| Compound | Symmetry | Functional | Remark | Energy of mixing ΔE<sub>mix</sub> (reference states: K<sub>2</sub>SO<sub>3</sub> and K<sub>2</sub>SeO<sub>3</sub>, both in space group P-3m1) [meV atom⁻¹] |
|---|---|---|---|---|
| K4 O6 S1 Se1 | P3m1 | OFR2 | doubtful: the cell and its end members may not have kept one structure | 1.492 |